According to MGGAC, chlorine substituting for selenium ($\mathrm{Cl_{Se}}$) (site 6 of 6) in YTlP$_{2}$Se$_{6}$ (P2$_{1}$) (4.17% Cl doping) has a net spin moment of the cell of 1.006 μB and a largest spin moment on one atom of 0.185 μB.
At the LDA level, a neutral In vacancy (next to 1 Ga and 3 S) in InGaSSe (R3m) (32-atom cell) (remark: doubtful) shows a net spin moment of the cell of 0.000 μB and a largest spin moment on one atom of 0.000 μB.
At the rVV10 level, aluminum substituting for tin ($\mathrm{Al_{Sn}}$) in SnB$_{2}$O$_{3}$F$_{2}$ (P31m) (1 out of 8) shows a net spin moment of the cell of 1 μB and a largest spin moment on one atom of 0.201 μB.
According to LDA, Hf substituting for Y (next to 1 Cl) in Y2I2Cl (C2/m) (1 in 12) has a net spin moment of the cell of 1 μB and a largest spin moment on one atom of 0.556 μB.
At the r²SCAN level, a neutral F vacancy (site 2 of 3) in BaTiF5 (C2/c) (42-atom cell) shows a net spin moment of the cell of 7 μB and a largest spin moment on one atom of 1.224 μB.
At the LDA level, Bi substituting for Si in Cu2ZnSiS4 (Pmn21) (1 in 4) (remark: doubtful: the moment doesn't fit the electron count, so bands are partly filled on this k-mesh) shows a net spin moment of the cell of 0.840 μB and a largest spin moment on one atom of 0.140 μB.
At the r2SCAN+rVV10 level, silicon substituting for oxygen ($\mathrm{Si_{O}}$) (site 3 of 3) in Ba$_{5}$Ta$_{4}$O$_{15}$ (P-3m1) (1 out of 15) (remark: doubtful: the moment doesn't fit the electron count, so bands are partly filled on this k-mesh) shows a net spin moment of the cell of 1.5 μB and a largest spin moment on one atom of 0.474 μB.
At the HSE12 level, Si substituting for In in Ni3In (P63/mmc) (1 in 6) (remark: doubtful) shows a net spin moment of the cell of 11.63 μB.